{"formula": "Cu adatom on Al(100)", "xc": "r2SCAN+rVV10", "shortest adatom–Al bond length at the saddle point of the hop with the lowest activation energy [angstrom]": 2.32, "adatom height at the transition state of the easiest hop, relative to the clean surface's outermost atom [angstrom]": 1.60, "size of the adatom's Hirshfeld spin moment at the activated state of the easiest hop [μB]": 0.00}